Crystal & Symmetry & System & Theory & Remark & Total magnetic moment per atom [μ_B/atom] & measured \\
\hline
YMnCuP2 & I-4m2 & - & r2SCAN & not the ground state & 0.61 & - \\
trigonal VZrPt$_2$S$_8$ & P3m1 & - & HSE06+D3(BJ) & - & 0.09 & - \\
orthorhombic Hg$_2$Mn$_2$STe$_3$ & Pmmm & - & GAM & - & 1.23 & - \\
La2Ni17 & R-3m & - & HSE06 & - & 0.54 & - \\
cubic Ti$_4$Nb$_4$W$_4$CoCu$_3$ & P$\bar{4}$3m & - & PBEsol & - & 0.05 & - \\
tetragonal CrPd$_3$ & I4/mmm & (001) in-plane biaxial strain of -2.4% & r2SCAN & - & 0.87 & - \\
monoclinic BiCrCl$_6$ & C2 & same cell size and shape as BiCrBr$_6$ & LAK & - & 0.38 & - \\
trigonal Fe$_2$Mn & P$\bar{3}$m1 & - & r2SCAN & - & 3.00 & - \\
SnV2S5Te & P3m1 & +0.5% biaxial strain in the (0001) plane & LDA & - & 0.10 & - \\
monoclinic C$_{16}$H$_{24}$Cl$_4$CuN$_2$ & C2 & - & rVV10 & - & 0.02 & - \\
orthorhombic LaCoO$_3$ & Imma & - & PBEsol & - & 0.23 & LaCoO3 (phase not stated): saturation moment per atom = 0.14 μB (epitaxial film under tensile strain) \\
tetragonal VBBiO & P4/nmm & - & HSE06 & - & 0.48 & - \\
trigonal Sr$_3$FeBi$_2$O$_9$ & P$\bar{3}$m1 & - & PBEsol & - & 0.23 & - \\
orthorhombic RuCoNi$_2$Al$_4$ & Amm2 & - & OFR2 & - & 0.10 & - \\
tetragonal Mn$_5$Mo$_2$ & I4/mmm & - & r2SCAN+SOC & doubtful & 2.20 & - \\
monoclinic NaCuMnSe$_2$ & Cm & (001) in-plane biaxial strain of -1.6% & HSE06 & - & 0.00 & - \\
tetragonal SrFeAlSe$_4$ & P4/nbm & 3 GPa & WC & - & 0.63 & - \\
tetragonal Sr$_2$IrO$_4$ & I4/mmm & - & HSE06 & - & 0.14 & Sr2IrO4 (I41/acd): saturation moment per atom = 0.0071 μB (polycrystal, 5 K, weak ferromagnet, moment at 70 kOe, vibrating sample magnetometer) \\
orthorhombic ZrCuAl & Imma & - & HSE06 & - & 0.39 & - \\
CoNiCu & P3m1 & at 4 GPa & PBEsol & - & 0.69 & - \\
hexagonal CsMnBr$_3$ & P6$_3$/mmc & (0001) in-plane biaxial strain of +2% & HISS & not the ground state & 1.00 & - \\
orthorhombic Mn$_6$CoPtNi$_4$ & Amm2 & - & PBEsol & - & 2.19 & - \\
cubic Sc$_3$TiO & Pm$\bar{3}$m & - & HSE06 & not the ground state & 0.69 & - \\
hexagonal KTiCl$_3$ & P6$_3$/mmc & - & r2SCAN & doubtful & 0.23 & - \\
hexagonal VTe$_2$ & P$\bar{6}$m2 & - & HSE06 & - & 0.33 & - \\
trigonal MgRhF$_6$ & P3 & - & PBEsol & - & 0.12 & - \\
triclinic C$_4$H$_{24}$Cl$_2$N$_8$NiO$_8$Se$_4$ & P$\bar{1}$ & same cell size and shape as C$_4$H$_{24}$Cl$_2$N$_8$NiO$_8$S$_4$ & r2SCAN+rVV10 & - & 0.04 & - \\
orthorhombic MnFe$_3$Ni$_8$ & Fmmm & +1.5% [001]/[010] shear strain & EV93 & - & 1.38 & - \\
rhombohedral Cr$_2$HfVN$_4$ & R3m & - & PBEsol & - & 0.55 & - \\
tetragonal TiCo$_2$Al & P4/mmm & same cell size and shape as TiRu$_2$Al & r2SCAN & - & 0.31 & unstrained TiCo2Al (L2_1 Heusler, Fm-3m): saturation moment per atom = 0.185 μB \\
rhombohedral Ta$_4$Cr$_3$C$_7$ & R3 & all spins aligned parallel & PBEsol & - & 0.34 & - \\
Li2Mn2SnO6 & Cmce & - & r2SCAN & - & 0.00 & - \\